Calculated properties

[rSCAN] CuPt-ordered GaP0.5As0.5, neutral interstitial Ga (Ga(i)), 28 atoms per supercell, pure elements as reference (remark: doubtful: it includes the strain energy of another functional's geometry): formation energy = 3.40 eV